Computed values

Compound; Symmetry; Case; Functional; Result
K2Mg(H2P2O7)2·2H2O; P-1; -; DFT-r2SCAN; highest infrared-active longitudinal optical mode frequency 3477 1/cm
olivine-type TbNaGeO4; -; 600 K; DFT-r2SCAN; "Λ_median of heat-carrying phonons 14 nm; median group velocity of heat-carrying phonons 2.6 km/s; τ_median of heat-conducting phonons 5.3 ps"
AuMn3N; No. 221; -; DFT-r2SCAN; "mean Mn on-site force constant 176 N/m; mean Au on-site force constant 107 N/m; mean N on-site force constant 237 N/m"
Ba4KSb3O; No. 140; -; r²SCAN+rVV10; "vibrational free energy F_vib at T = 50 K 19 meV atom⁻¹; vibrational free energy F_vib at T = 100 K 11 meV atom⁻¹; vibrational free energy F_vib at T = 200 K -18 meV atom⁻¹; vibrational free energy F_vib at T = 298 K -60 meV atom⁻¹; vibrational free energy F_vib at T = 600 K -231 meV atom⁻¹; vibrational free energy F_vib at T = 1000 K -517 meV atom⁻¹"